DFT results

r2SCAN+U run on O4PtTi (space group I4_1md, No. 109), temperature: 300 finished: largest eigenvalue of κ_lat (r2SCAN+U, phonon BTE, T = 300 K) = 21.18 W m-1 K-1, average κL at 300 K without isotope scattering (r2SCAN+U, phonon BTE) = 18.31 W m-1 K-1, four-phonon contribution to the total scattering rate of heat-carrying phonons at 300 K (BTE, r2SCAN+U) = 4.8 %, thermal-conductivity-weighted median phonon mean free path Λ50 at 300 K (Boltzmann transport, r2SCAN with Hubbard U) = 72.8 nm, lattice thermal conductivity along the a axis at 300 K from the Boltzmann transport equation with r2SCAN+U = 16.75 W m-1 K-1, lattice thermal conductivity along the b axis at 300 K (BTE, r2SCAN+U) = 16.75 W m-1 K-1
r2SCAN+U run on CoCr4MgO8 (space group F-43m, No. 216), temperature: 300 (remark: without scattering by spins) finished: largest eigenvalue of κ_lat (r2SCAN+U, phonon BTE, T = 300 K) = 49.33 W m-1 K-1, average κL at 300 K without isotope scattering (r2SCAN+U, phonon BTE) = 49.99 W m-1 K-1, lattice thermal conductivity along the a axis at 300 K from the Boltzmann transport equation with r2SCAN+U = 49.33 W m-1 K-1, lattice thermal conductivity along the b axis at 300 K (BTE, r2SCAN+U) = 49.33 W m-1 K-1, lattice thermal conductivity along the c axis at 300 K (BTE, r2SCAN+U) = 49.33 W m-1 K-1
r2SCAN+U run on NiO6W2 (space group P4_2/mnm, No. 136), temperature: 300 (remark: without scattering by spins) finished: largest eigenvalue of κ_lat (r2SCAN+U, phonon BTE, T = 300 K) = 11.70 W m-1 K-1, average κL at 300 K without isotope scattering (r2SCAN+U, phonon BTE) = 10.77 W m-1 K-1, lattice thermal conductivity along the a axis at 300 K from the Boltzmann transport equation with r2SCAN+U = 11.70 W m-1 K-1, lattice thermal conductivity along the b axis at 300 K (BTE, r2SCAN+U) = 11.70 W m-1 K-1, lattice thermal conductivity along the c axis at 300 K (BTE, r2SCAN+U) = 8.65 W m-1 K-1
r2SCAN+U run on CrO4W (space group Cmmm, No. 65), temperature: 300 (remark: without scattering by spins) finished: largest eigenvalue of κ_lat (r2SCAN+U, phonon BTE, T = 300 K) = 63.35 W m-1 K-1, average κL at 300 K without isotope scattering (r2SCAN+U, phonon BTE) = 41.09 W m-1 K-1, lattice thermal conductivity along the a axis at 300 K from the Boltzmann transport equation with r2SCAN+U = 30.01 W m-1 K-1, lattice thermal conductivity along the b axis at 300 K (BTE, r2SCAN+U) = 28.17 W m-1 K-1, lattice thermal conductivity along the c axis at 300 K (BTE, r2SCAN+U) = 63.35 W m-1 K-1